DFT results

rev-vdW-DF2 gives AlB2-type NbB2 (biaxially strained by +0.8% in the (10-10) plane) a volume per atom of 9.4 Å3/atom.